Simulation summary

orthorhombic B₂Hf₂In in Cmmm, orthorhombic by r²SCAN+SOC => V/N 14.8 Å3/atom
ScGa2AlO6 in C2/c by GGA-PBEsol => V/N 10.7 Å3/atom
monoclinic As₂Ba₂Mn₂N in C2/m, monoclinic by MACE-MPA-0 (machine-learned potential) => V/N 21.7 Å3/atom
orthorhombic B₄SrTi in Cmmm, orthorhombic by PET-OMat-S (machine-learned potential) => V/N 10.9 Å3/atom
cubic AlFeHfPt in F4̄3m, cubic by GGA-PBEsol => V/N 14.9 Å3/atom
monoclinic AsGa₂Sb in P2₁, monoclinic by SevenNet-0 (machine-learned potential) => V/N 22.1 Å3/atom
TaV3Ga2C2 in P3m1 by r²SCAN => V/N 12.4 Å3/atom
tetragonal Co₂Mo₃Ru₁₀Ta in I4/mmm, tetragonal by r²SCAN => V/N 13.8 Å3/atom